Calculated properties

[r2SCAN+rVV10] Ba₂AlSbTe₅ (Pnma): formation enthalpy = -1.17 eV atom⁻¹
[r2SCAN+rVV10] NH₄AuBr₃ (Pmc2₁): shortest N–H bond length = 1.03 Å, shortest H–Br bond length = 2.45 Å, shortest Au–Br bond length = 2.46 Å